DFT results

Q: What does one-shot HSE06 on r²SCAN+rVV10 orbitals and geometries give for a free-standing (110) film of 4 cation layers cut from rutile (P42/mnm) GeO2 (2×1 cell, with 5 H2O taken up on each face per 36 Å² cell) (remark: not checked against measurements)?
A: The excess energy over bulk rutile (space group P42/mnm) and isolated H<sub>2</sub>O at 0 K is -203.4 meV per cation.